{"formula": "Al0.25Ga0.75N with Si3N4 films on its polar faces", "case": "Ga atom (bonded to 3 N at 1.85 to 1.99 Å; 1.9 Å from the defect's centre; 1.4 Å into the Al0.25Ga0.75N from the interface at the N face (000-1) of Al0.25Ga0.75N) at an N vacancy (charge +1; 0.8 Å into the Al0.25Ga0.75N from the interface at the N face (000-1) of Al0.25Ga0.75N) in a stack", "xc": "hybrid DFT (HSE06)", "remark": "one small model of the interface", "IAO-derived net atomic charge q(Ga) in the ground state [e]": 0.67}
{"formula": "coherent epitaxial film of Al0.25Ga0.75As on the (001) surface of GaAs", "case": "added Ga atom (bonded to 3 Ga at 2.37 to 2.38 Å and 1 Al at 2.39 Å; 5.0 Å into the Al0.25Ga0.75As from the interface) at Ga on As's site (charge -2; 5.0 Å into the Al0.25Ga0.75As from the interface) in a stack", "xc": "hybrid DFT (HSE06)", "remark": "one small model of the interface; the alloy is an ordered stand-in", "IAO-derived net atomic charge q(Ga) in the ground state [e]": -0.47}
{"formula": "Al2O3/GaSb(001) stack (Ga-terminated substrate)", "case": "Ga atom (bonded to 3 O at 1.92 to 2.08 Å and 1 Sb at 2.69 Å; at the interface) in a stack", "xc": "hybrid DFT (HSE06)", "remark": "one small model of the interface", "IAO-derived net atomic charge q(Ga) in the ground state [e]": 0.73}